First-principles data

VW7 (P4/mmm) / r2SCAN meta-GGA / V-3d N(EF) per eV per V atom: 0.50 / W-5d N(EF) per eV per W atom: 0.26
Mg6Ir2Au (P-3m1) / r2SCAN meta-GGA / total DOS at the Fermi energy calculated with SOC: 0.39 per eV per atom